Calculated properties

Task: estimate the r2SCAN result for ZnKP (P4/nmm, no. 129).
Answer: theoretical density 3.36 g/cc, energy relative to the most stable decomposition products 55 meV per atom and atomization energy per atom 2.44 eV atom⁻¹

Q: What does r2SCAN give for AgAsS (Pnma, no. 62)?
A: The theoretical density is 5.08 g/cc, the energy relative to the most stable decomposition products is 17 meV per atom and the atomization energy per atom is 3.02 eV atom⁻¹.

Task: estimate the r2SCAN result for Al2NiMn (P4/mmm, no. 123).
Answer: theoretical density 5.48 g/cc, energy relative to the most stable decomposition products 9 meV per atom, atomization energy per atom 4.26 eV atom⁻¹ and Fermi-level density of states 0.46 per eV per atom

Q: What does r2SCAN give for Au5Ir2Ba12 (C2/m, no. 12)?
A: The theoretical density is 6.24 g/cc, the energy relative to the most stable decomposition products is 22 meV per atom, the atomization energy per atom is 3.44 eV atom⁻¹ and the Fermi-level density of states is 0.61 per eV per atom.

Experimentally, DyFeO3 (orthorhombic perovskite, Pnma) has a density of 7.84 g/cm³.
Task: estimate the r²SCAN+U result for dysprosium orthoferrite (Pm-3m, no. 221).
Answer: theoretical density 7.85 g/cc and energy relative to the most stable decomposition products 332 meV per atom

Q: What does r2SCAN give for HgLi2SiTe4 (I-42m, no. 121)?
A: The theoretical density is 5.11 g/cc, the energy relative to the most stable decomposition products is 5 meV per atom and the atomization energy per atom is 2.71 eV atom⁻¹.

Measurements on MoAl4 (Cm) find a density of 4.287 g/cm³ (X-ray).
Task: estimate the PBEsol result for MoAl4 (Cm).
Answer: theoretical density 4.28 g/cc, energy relative to the most stable decomposition products 26 meV per atom and Fermi-level density of states 0.41 per eV per atom

Task: estimate the r2SCAN result for CdAl10O16 (R3m).
Answer: theoretical density 4.11 g/cc, energy relative to the most stable decomposition products 49 meV per atom and atomization energy per atom 6.16 eV atom⁻¹

In the lab, LiCrP2O7 (P21) shows a density of 3.09 g/cm³ (calculated from X-ray cell, X-ray diffraction).
Q: What does r²SCAN+U give for lithium chromium pyrophosphate (P2_1, no. 4)?
A: The theoretical density is 3.07 g/cc and the energy relative to the most stable decomposition products is -23 meV per atom.

When Hg0.2Pb0.8 (fcc solid solution, Fm-3m) is measured, the density is 11.8 g/cm³ (X-ray density).
Task: estimate the r2SCAN result for Pb4Hg (R-3m, no. 166).
Answer: theoretical density 11.40 g/cc, energy relative to the most stable decomposition products 12 meV per atom, atomization energy per atom 2.33 eV atom⁻¹ and Fermi-level density of states 0.50 per eV per atom

Q: What does r2SCAN give for potassium beryllium phosphate (Pna2_1, no. 33)?
A: The theoretical density is 2.72 g/cc, the energy relative to the most stable decomposition products is -85 meV per atom and the atomization energy per atom is 5.47 eV atom⁻¹.

Q: What does r2SCAN give for Li4Sn2H (Cmmm)?
A: The theoretical density is 3.82 g/cc, the energy relative to the most stable decomposition products is 12 meV per atom, the atomization energy per atom is 2.56 eV atom⁻¹ and the Fermi-level density of states is 0.12 per eV per atom.

Q: What does r2SCAN give for Ga3PdSc3 (Cmcm, no. 63)?
A: The theoretical density is 5.69 g/cc, the energy relative to the most stable decomposition products is 61 meV per atom, the atomization energy per atom is 4.24 eV atom⁻¹ and the Fermi-level density of states is 0.68 per eV per atom.

Q: What does vdW-DF3-opt2 give for Tc3NbHf2 (P4/mmm, no. 123)?
A: The theoretical density is 12.37 g/cc, the energy relative to the most stable decomposition products is 1 meV per atom and the Fermi-level density of states is 0.85 per eV per atom.

Q: What does r²SCAN+U give for V3ZrO9 (Cc, no. 9)?
A: The theoretical density is 2.92 g/cc and the energy relative to the most stable decomposition products is 50 meV per atom.

Q: What does r²SCAN+rVV10 give for Zn2HgS3 (Cc, no. 9)?
A: The theoretical density is 5.59 g/cc, the energy relative to the most stable decomposition products is 21 meV per atom and the atomization energy per atom is 2.92 eV atom⁻¹.

Q: What does r²SCAN+U give for Al2Ga2Sb2O9 (Pbam, no. 55)?
A: The theoretical density is 5.30 g/cc and the energy relative to the most stable decomposition products is -2 meV per atom.

Experiment gives AgSbTe2 (Fm-3m) a density of 7.12 g/cm³ (composition may be Ag19Sb29Te52).
Q: What does r²SCAN+rVV10 give for AgSbTe2 (P4/mmm)?
A: The theoretical density is 7.26 g/cc, the energy relative to the most stable decomposition products is 67 meV per atom, the atomization energy per atom is 2.79 eV atom⁻¹ and the Fermi-level density of states is 0.35 per eV per atom.

Q: What does r2SCAN give for Sr3Si2As4 (C2/c)?
A: The theoretical density is 4.21 g/cc, the energy relative to the most stable decomposition products is -55 meV per atom and the atomization energy per atom is 3.92 eV atom⁻¹.

Task: estimate the r²SCAN+rVV10 result for In3TeSe3 (R-3, no. 148).
Answer: theoretical density 5.69 g/cc, energy relative to the most stable decomposition products 109 meV per atom, atomization energy per atom 3.15 eV atom⁻¹ and Fermi-level density of states 0.20 per eV per atom

Q: What does r²SCAN+rVV10 give for orthorhombic dicalcium germanide?
A: The theoretical density is 3.09 g/cc, the energy relative to the most stable decomposition products is -75 meV per atom and the atomization energy per atom is 3.57 eV atom⁻¹.

Q: What does r2SCAN give for Ni7Mn (Fm-3m, no. 225)?
A: The theoretical density is 8.92 g/cc, the energy relative to the most stable decomposition products is 17 meV per atom, the atomization energy per atom is 4.54 eV atom⁻¹ and the Fermi-level density of states is 0.91 per eV per atom.

Task: estimate the r2SCAN result for Ni4MgSc3 (R-3m, no. 166).
Answer: theoretical density 5.40 g/cc, energy relative to the most stable decomposition products 31 meV per atom, atomization energy per atom 4.44 eV atom⁻¹ and Fermi-level density of states 0.63 per eV per atom

Q: What does r2SCAN give for SnHf3 (Cmcm, no. 63)?
A: The theoretical density is 12.69 g/cc, the atomization energy per atom is 5.88 eV atom⁻¹ and the Fermi-level density of states is 0.662 per eV per atom.

Task: estimate the r2SCAN result for Zn2MgS3 (Cmc2_1, no. 36).
Answer: theoretical density 3.37 g/cc, energy relative to the most stable decomposition products 17 meV per atom and atomization energy per atom 3.45 eV atom⁻¹

Task: estimate the r2SCAN result for SnZn2S4 (I-42m, no. 121).
Answer: theoretical density 3.97 g/cc and energy relative to the most stable decomposition products 42 meV per atom

Q: What does r²SCAN+rVV10 give for Al2Zn3Te6 (C2, no. 5)?
A: The theoretical density is 5.18 g/cc, the energy relative to the most stable decomposition products is 13 meV per atom and the atomization energy per atom is 3.04 eV atom⁻¹.

In the lab, MgTiO3 (R-3) shows a density of 3.976 g/cm³ (geikielite, single crystal, natural mineral, may contain a little Fe, specific gravity).
Q: What does r2SCAN give for geikielite (magnesium titanate) (R-3, no. 148)?
A: The theoretical density is 3.90 g/cc, the energy relative to the most stable decomposition products is -20 meV per atom and the atomization energy per atom is 6.22 eV atom⁻¹.

In the lab, CdF2 (Fm-3m) shows a density of 6.3 g/cm³ (298 K) and a cohesive energy of 3.32 eV per atom (heats of formation).
Q: What does r2SCAN give for fluorite CdF2 (Fm-3m)?
A: The theoretical density is 6.39 g/cc, the energy relative to the most stable decomposition products is -860 meV per atom and the atomization energy per atom is 3.44 eV atom⁻¹.

Q: What does r2SCAN give for Li3YBi2 (P-3m1)?
A: The theoretical density is 6.42 g/cc, the energy relative to the most stable decomposition products is -14 meV per atom, the atomization energy per atom is 3.05 eV atom⁻¹ and the Fermi-level density of states is 0.01 per eV per atom.

Q: What does r2SCAN give for B2 ZnSc (Pm-3m, no. 221)?
A: The theoretical density is 4.96 g/cc, the energy relative to the most stable decomposition products is -56 meV per atom, the atomization energy per atom is 3.16 eV atom⁻¹ and the Fermi-level density of states is 0.75 per eV per atom.

Task: estimate the r2SCAN result for PdIr2Sc4 (I4/mmm, no. 139).
Answer: theoretical density 8.58 g/cc, energy relative to the most stable decomposition products 74 meV per atom, atomization energy per atom 5.82 eV atom⁻¹ and Fermi-level density of states 0.56 per eV per atom